| Crystal | Symmetry | Method | Result |
|---|---|---|---|
| orthorhombic BaTl<sub>2</sub> | #74 | r2SCAN | calculated density 8.80 g/cc; energy above the convex hull of competing phases 12 meV/atom; atomisation energy per atom 2.57 eV atom⁻¹; density of states at the Fermi level 0.26 per eV per atom |
| orthorhombic KDy<sub>2</sub>NiO<sub>5</sub> | #62 | r2SCAN | mean atomic volume 13.1 Å³ per atom |